Task: estimate the DFT (r2SCAN) result for cubic Ta4Co2N (space group Fd-3m).
Answer: ΔE_f -0.59 eV per atom

Task: estimate the DFT (r2SCAN) result for tetragonal Cu2Be (space group I4/mcm).
Answer: ΔE_f -0.04 eV per atom

Q: What does r2SCAN+U give for FeB2O4 (space group I-4)?
A: The ΔE_f is -2.30 eV per atom.

Q: What does DFT (r2SCAN) give for PbBiSbTe4 (space group R-3m)?
A: The ΔE_f is -0.28 eV per atom.